DFT results

formula & symmetry & case & method & remark & result \\
\hline
monoclinic ZrO2 & P21/c & Ge on Zr's site next to N on O's site, charge -1, on the O site with 4 Zr at 2.15 to 2.27 Å, atom: Zr with 6 O at 2.06 to 2.28 Å and 1 N at 2.26 Å, 2.3 Å from the defect & PBEsol ΔSCF on r2SCAN geometries & such values missed their lab check, which had only other elements & ΔBE(Zr 3d) vs. defect-free bulk -0.58 eV \\
monoclinic hafnium zirconate (HfZrO4) & Pc, #7 & fluorine–fluorine complex (F_O–F_O), polar orthorhombic phase, Hf and Zr in alternate (001) planes, charge -2, on the O site with 2 Zr at 2.04 to 2.16 Å and 1 Hf at 2.13 Å and the O site with 2 Zr at 2.03 to 2.16 Å and 1 Hf at 2.13 Å, atom: Zr with 6 O at 2.20 to 2.88 Å and 2 F at 2.20 to 2.31 Å, 2.2 Å from the defect & PBEsol ΔSCF on r2SCAN geometries & such values missed their lab check, which had only other elements & ΔBE(Zr 3d) vs. defect-free bulk -2.27 eV \\
interface model of orthorhombic Hf0.5Zr0.5O2(100) on a-SiO2 & - & Zr atom (bonded to 6 O at 2.03 to 2.23 Å; 2.5 Å from the defect's centre; 1.0 Å into the orthorhombic Hf0.5Zr0.5O2 from the interface) at an O vacancy (charge 0; 0.3 Å into the orthorhombic Hf0.5Zr0.5O2 from the interface) in a stack & HSE06 ΔSCF & atoms' shifts narrowly missed their lab check; one small model of the interface; the alloy is an ordered stand-in & E_B(Zr 3d, with defect) − E_B(Zr 3d, same atom without defect) -0.32 eV \\